First-principles data

formula  symmetry  system  method  electron work function [eV]
orthorhombic plutonium monosilicide (PuSi)  Pnma  (001) facet, 8.4 Å thick  r2SCAN  3.59